| compound | space group | system | functional | remark | result |
|---|---|---|---|---|---|
| BeCd4Te5 | I-4 | - | a photovoltaic cell's simulation (drift-diffusion, with HSE06's gap and AMSET on r²SCAN's bands) | - | cell efficiency under the lamp 30.3 %; fill factor under the lamp 78 %; short-circuit current per watt under the lamp 463 mA/W; open-circuit voltage under the lamp 0.84 V |
| O3SnZr | R-3 | - | a photovoltaic cell's simulation (drift-diffusion, with HSE06's gap and AMSET on r²SCAN's bands) | - | cell efficiency under the lamp 0 % |
| As4Si2Sr3 | C2/c | - | a photovoltaic cell's simulation (drift-diffusion, with HSE06's gap and AMSET on r²SCAN's bands) | - | cell efficiency under the lamp 13.8 %; fill factor under the lamp 72 %; short-circuit current per watt under the lamp 327 mA/W; open-circuit voltage under the lamp 0.58 V |
| As4Si3 | P-43m | light: lamp, lifetime: 1, gap: HSE06, bands: semilocal, shift: 0.21 | a photovoltaic cell's simulation (drift-diffusion from r²SCAN+rVV10 and HSE06, with an input set by hand) | with an input set by hand | cell efficiency under the lamp 3.7 %; open-circuit voltage under the lamp 0.20 V; short-circuit current per watt under the lamp 372 mA/W; fill factor under the lamp 50 % |